DFT results

r²SCAN+rVV10 run on monoclinic Na2UGeO6 in P21/m, #11 finished: enthalpy of formation = -2.50 eV atom⁻¹
DFT (r2SCAN) run on V10Ge3Si3 in Fmm2 finished: enthalpy of formation = -0.54 eV atom⁻¹